Calculated properties

Ge4TeS3 (Pm-3m, No. 221); PBEsol0 (remark: doubtful: it includes the strain energy of another functional's geometry); energy of mixing from GeS and GeTe in the Fm-3m structure: 91.12 meV/atom